Sr2HfNbO6 in P4/m by MACE-MPA-0 (machine-learned potential) => formation energy per atom -3.2 eV per atom
monoclinic InGa2AlSb4 in Cm, +1.5% uniaxial strain along [100] by MACE-MPA-0 (machine-learned potential) => strain energy 1.644 meV atom⁻¹, uniaxial stress (tension positive) 1.117 GPa
hexagonal Hf6AlSiC4 in P-6m2 by PET-MAD-S 1.6 (machine-learned potential) => cell volume per atom 15 Å^3/atom
Ga2AlSb3 in C2/m, -2% biaxial strain in the (001) plane by PBEsol => cell volume per atom 22 Å^3/atom
antifluorite Rb2O by rev-vdW-DF2 => ν (Hill average) 0.334
α-FeF3, +3.38% shear strain between [11-20] and [1-100] by r²SCANh => net spin moment 0.0 Bohr magnetons per atom
triclinic ScInAl2N4 in P1, P1 order with 67% unlike pairs by PET-MAD-S 1.6 (machine-learned potential) => bulk modulus B 164 GPa
η2-AlCu in C2/m, +2.4% biaxial strain in the (100) plane by PBE => first-shell Al bond distance (max.) 3.120 Å, εzz (z normal to the (100) plane) -1.461 %